formula	symmetry	system	theory	remark	result	measured
AgPtMn	I4mm	-	HSE	-	energy of formation -0.3 eV per atom	-
Sc2GaP	R-3m	-	PET-MAD-S 1.6 (machine-learned potential)	without LO-TO splitting	top optical phonon 330 cm⁻¹	-
La2Rh	R-3m	-	optB88-vdW	-	calculated band gap 0.0 eV	-
Ra2NaO6Br	Fm-3m	(001) biaxial strain, ε = -1.5%	N12-SX	-	calculated band gap 2.9 eV	-
Al2Ga3BAs6	P3m1	-	HSE	without LO-TO splitting	top optical phonon 655 cm⁻¹	-
InV2C	P63/mmc	-	r²SCAN	-	density of states within about 0.2 eV of the Fermi level 0.629 states/eV per atom	-
GeSbTe3	R-3	-	LDA	-	volume 30 Å³ per atom	-
In4PN2Sb	P-4m2	-	PET-OMAD-S (machine-learned potential)	-	elastic constant C44 29.29 GPa; Poisson's ratio (Hill average) 0.356; Vickers hardness (empirical estimate) 3.755 GPa; longitudinal speed of sound in a polycrystal 4.272 km/s; transverse speed of sound in a polycrystal 2.019 km/s; elastic Debye temperature 242.2 K	-
AgAuYSc	F-43m	-	HSE	doubtful: it includes the strain energy of another functional's geometry	energy of formation -0.6 eV per atom	-
SnCSi	Imm2	-	r²SCAN	without LO-TO splitting	top optical phonon 613 cm⁻¹	-
GaZn3ScO6	R3m	-	MACE-MPA-0 (machine-learned potential)	-	bulk modulus 147 GPa	-
ScLaAsTe	R3m	-	PET-OMat-S (machine-learned potential)	-	elastic constant C44 49.38 GPa; Poisson's ratio (Hill average) 0.244; longitudinal speed of sound in a polycrystal 4.424 km/s; transverse speed of sound in a polycrystal 2.574 km/s; elastic Debye temperature 282.5 K	-
PdRb2F3Br	Amm2	-	HSE	-	volume 24 Å³ per atom	-
Mn4Ce4SiGe3	I4mm	-	r²SCAN	-	lowest optical phonon at the zone centre (negative if imaginary) 68.35 cm⁻¹	-
double perovskite CaHe2ZrF6	-	-	PET-MAD-S 1.6 (machine-learned potential)	-	bulk modulus 53 GPa	-
AlIn5P4As2	P3m1	(0001) biaxial strain, ε = +1.6%	PET-MAD-S 1.6 (machine-learned potential)	-	energy relative to the unstrained cell 5.546 meV/atom; mean in-plane stress, positive in tension 2.116 GPa	-
In3NAs2	P3m1	+1.5% uniaxial strain along [0001]	SevenNet-0 (machine-learned potential)	-	energy relative to the unstrained cell 1.111 meV/atom; uniaxial stress, positive in tension 0.943 GPa	-
Be4Te3O	P-43m	-	HSE	-	calculated band gap 0.6 eV	-
NaICl2	C2/c	-	r2SCAN+D3(BJ)	-	calculated band gap 2.0 eV	-
Sb2N4Se3S	Cm	-	HSE06+D3(BJ)	-	volume 24 Å³ per atom	-
Ta2CaSr2BaO9	P-3m1	-	HSE	-	calculated band gap 4.8 eV	-
Zn5CaP4	P-3m1	-	r²SCAN	-	energy of formation -0.5 eV per atom	-
CdTiO3	R3c	-	GGA-PBEsol	-	static permittivity 41	CdTiO3 (phase not stated): static permittivity 200 (293 K)
Cu2Sc2S2TeSe	Cm	-	DD-RSH-CAM	-	calculated smallest direct gap 1.530 eV	-